Task: estimate the DD-PBE0 result for fluorine substituting for oxygen in amorphous InGaZnO4 (at an O site originally bonded to Ga at 1.83 Å, Zn at 1.93 Å, Zn at 1.96 Å, Fermi level at the conduction band minimum, against ½F2 and ½O2) (remark: a learned potential made the glass; not checked against measurements; one site in one model; the ion has left its site, so it's more like an interstitial near a neutral vacancy).
Answer: defect formation energy E^f[X^q] for q = -1 0.25 eV

Task: estimate the DD-PBE0 result for the N_O defect in a-In-Ga-Zn-O with a cation ratio of In:Ga:Zn = 3:1:2 (at an O site originally bonded to Ga at 1.95 Å, In at 2.08 Å, In at 2.19 Å, In at 2.27 Å, Fermi level at the conduction band minimum, against ½N2 and ½O2) (remark: a learned potential made the glass; not checked against measurements, and a related check on crystals missed; a single hole may be bound too weakly; one site in one model).
Answer: defect formation energy E^f[X^q] for q = 0 4.57 eV

Task: estimate the r²SCAN+rVV10//rev-vdW-DF2 result for SiCl2SiCl3 adsorbed on Si-terminated TaSi2(10-12) (remark: the same calculation in rev-vdW-DF2 missed its lab check).
Answer: energy of formation from HCl(g), SiH4(g) and H2(g) -5.25 eV

Q: What does r²SCAN+rVV10//rev-vdW-DF2 give for RhH(CO)2/RhAl(110) with mixed Al/Rh termination (remark: the same calculation in rev-vdW-DF2 missed its lab check)?
A: The E_f (vs. Rh(s), CH4(g), H2O(g), H2(g)) is 2.50 eV.

Task: estimate the optB88-vdW//rev-vdW-DF2 result for H atom adsorbed on Mo(110) at a N precoverage of 6.8 nm⁻² (1.75 nm² cell) (remark: the same calculation in rev-vdW-DF2 missed its lab check on clean surfaces).
Answer: H2(g)-referenced formation energy -0.53 eV

Task: estimate the RPBE//rev-vdW-DF2 result for AlH(EtCp) adsorbed on Al/Co-terminated CoAl(110) (remark: the same calculation in rev-vdW-DF2 missed its lab check; some starts fell apart, so it may be short-lived).
Answer: ΔEf (vs. Al(s), CH4(g), H2(g)) 7.37 eV

Q: What does r²SCAN+rVV10//rev-vdW-DF2 give for cyclo[CH2CHCHCHCHCH] adsorbed on Si-terminated C49-TiSi2(021) (axes a < c < b) (remark: the same calculation in rev-vdW-DF2 missed its lab check; the surface itself rearranges)?
A: The ΔEf [CH4(g)/H2(g) reference] is 6.24 eV.

Q: What does rev-vdW-DF2 give for CH2CHC* on γ-TiAl(110) with Al termination (remark: this method missed its lab check)?
A: The ΔEf [CH4(g)/H2(g) reference] is 3.08 eV.

Task: estimate the HSE06 (relaxed in HSE06) result for one extra H2O molecule (intact or dissociated into two OH groups) in amorphous In-Ga-Zn-O (In:Ga:Zn = 2:1:3) (at a site beside a void where it rests at charge 0 as two hydroxyls, with O bonded to Zn at 2.01 Å, In at 2.18 Å, In at 2.30 Å, and O bonded to Zn at 1.92 Å, In at 2.13 Å, Fermi level at the conduction band minimum, against water vapour) (remark: a learned potential made the glass; not checked against measurements, and a related check on crystals missed; without dispersion; one site in one model).
Answer: defect formation energy E^f[X^q] for q = 0 -0.81 eV

Q: What does HSE give for self-trapped holes (a peroxide at charge +2) in amorphous In-Zn oxide (In:Zn = 2:1) (on atoms within a few Å of an O site at the top of the valence band, originally bonded to Zn at 1.90 Å, Zn at 2.06 Å, In at 2.19 Å, In at 2.34 Å, Fermi level at the conduction band minimum, against the perfect film) (remark: a learned potential made the glass; not checked against measurements, and a related check on crystals missed; one site in one model)?
A: The defect formation energy E^f[X^q] for q = +2 is 2.04 eV.

Task: estimate the r²SCAN result for a single Ir vacancy in amorphous Ir45Ta55 (mean over sites) (remark: not checked against measurements; a learned potential made the glass; only 2 sites gave a value; sites were chosen for an easy hop of the host's atom).
Answer: E_vac^f (reference: elemental bulk Ir) 2.71 eV

Task: estimate the RPBE//rev-vdW-DF2 result for CF3C(O)CC(CF3)O adsorbed on Ir(211) (remark: the same calculation in rev-vdW-DF2 missed its lab check).
Answer: formation energy (gas-phase reference states: H2O, CH4, HF, H2) 10.91 eV